First-principles data

compound & functional & remark & breaking Nb-F bond distance at the TS [Å] & transition-state F–H distance for the bond being formed [Å] & imaginary frequency of the transition state (magnitude, rigid slab) [cm^-1] & net charge on the adsorbate at the saddle point (Bader partitioning) [e] & ZPE difference between transition state and initial state [eV] \\
\hline
NbF₅(a) + H(a) → NbF₄(a) + HF(a) on NbSi₂(10-12) (Si-terminated) & rev-vdW-DF2 & the saddle is only one stage's, and another may be higher; the barrier may be too low, as DFT didn't follow the whole path; DFT didn't follow the whole path & 2.92 & 0.96 & 52 & -1.25 & 0.03 \\